Computed values

We ran GGA-PBEsol on ordered Na0.5Li2.5Bi [P3m1] and found that its elastic Debye temperature is 237.3 K. We ran GGA-PBEsol on ZrMgSb2 [R-3m] and found that its density of states within about 0.2 eV of the Fermi level is 0.361 states/eV per atom and its mean Fermi velocity is 5.566 10⁵ m/s. When ordered Sn0.5Ge0.5O [P4/nmm] (+1% uniaxial deformation along [110]) is calculated with PBE0@PBE, the calculated smallest direct gap is 3.279 eV. We ran HSE06@PBE on ordered Mg0.75Zn0.25O [Cmmm] (+1.5% uniaxial deformation along [100]) and found that its calculated smallest direct gap is 4.965 eV.